Computed values

CrNi₅ in F4̄3m; r²SCAN (remark: not the ground state); formation energy: 0.2 eV per atom
Nb5W3 in R32; LDA; volume: 17 Å³ per atom
Ta₃NbW₂Ru₂ in Pmm2; HISS+SOC; theoretical band gap: 0.0 eV
InSn₂ in I4/mmm; rMS-RPBEl; density of states within about 0.2 eV of the Fermi level: 0.486 states/eV per atom; mean Fermi velocity: 11.20 10⁵ m/s
Pd₄Au in Immm, (010) biaxial strain, ε = +0.5%; r²SCAN (remark: without LO-TO splitting); highest zone-center phonon: 197 cm⁻¹
BiVO4 in C2; DD-r²SCANH (remark: doubtful: the k-points may have missed a band edge, or a crossing of bands); theoretical band gap: 5.3 eV
MoFe₃Si₂ in P4/mmm; HSE06; volume: 11 Å³ per atom
Zr2CrN in P-3m1; r²SCAN; formation energy: -0.8 eV per atom
BaCu₂Te₂ in P3̄m1; BEEF-vdW; formation energy: -0.7 eV per atom
MgLaAgP2 in P3m1, on the lattice of MgLaAuP2; LDA (remark: without LO-TO splitting); highest zone-center phonon: 326 cm⁻¹
V3MoSe2Te6 in P3m1; SCAN (remark: doubtful: it includes the strain energy of another functional's geometry); formation energy: -0.4 eV per atom
Al₃AsSb₂ in Imm2, P = 6 GPa; r²SCAN; longest distance from As to its first shell of neighbours: 2.440 Å; change in volume: -7.862 %